LaSc3Cu8 (P3m1) by r²SCAN → heat of formation -0.2 eV/atom
Au1 Nb1 Pd2 (Pm) by r²SCAN → heat of formation -0.3 eV/atom
Sr3Fe2RhO9 (P-3m1) by r²SCAN+U → heat of formation -2.1 eV/atom
Cu8 O23 Sr16 (P-1) by r²SCAN+U → heat of formation -2.4 eV/atom
Cs4 F10 Fe3 (Cmce) by r²SCAN+U → heat of formation -2.8 eV/atom
Hf1 Li3 Pa3 Se8 (R-3m) by r²SCAN → heat of formation -1.5 eV/atom
Ag2 Al1 Ga1 Sc4 (R-3m) by r²SCAN → heat of formation -0.4 eV/atom
Cu1 Ga1 Mn1 Pt1 (F-43m) by r²SCAN → heat of formation -0.4 eV/atom
Ba1 Ge1 Mn1 (P4/nmm) by r²SCAN → heat of formation -0.5 eV/atom
Cu1 Hf3 Rh4 (Pmmm) by r²SCAN → heat of formation -0.8 eV/atom
Fe1 Hg1 O6 Pu1 (P-31c) by r²SCAN+U → heat of formation -1.6 eV/atom
Ru3 Sc2 W1 (P-3m1) by r²SCAN → heat of formation -0.5 eV/atom
Au1 O8 P2 Pa1 (C2/m) by r²SCAN → heat of formation -2.5 eV/atom
Cl8 Mn2 Pb1 Sr1 (I-4m2) by r²SCAN+U+rVV10 → heat of formation -1.8 eV/atom
RbRh(SO4)2 (C2/m) by r²SCAN → heat of formation -1.5 eV/atom
BiCm3O3 (C2/m) by r²SCAN → heat of formation -2.8 eV/atom
Al1 In3 (R-3m) by r²SCAN → heat of formation 0.1 eV/atom
F3 Ge1 In1 (P21) by r²SCAN+rVV10 → heat of formation -2.1 eV/atom
NiCuSn2 (Pmma) by r²SCAN → heat of formation 0.0 eV/atom
Br2 Cs8 O3 (C2/m) by r²SCAN+rVV10 → heat of formation -1.4 eV/atom
Ca1 La2 Ru1 (P21/m) by r²SCAN → heat of formation -0.2 eV/atom
C1 O2 Ti6 (Pnnm) by r²SCAN → heat of formation -1.6 eV/atom
MnSeO4·5H2O (P-1) by r²SCAN+U+rVV10 → heat of formation -1.1 eV/atom
Sc3Ni4Ge4 (Immm) by r²SCAN → heat of formation -0.7 eV/atom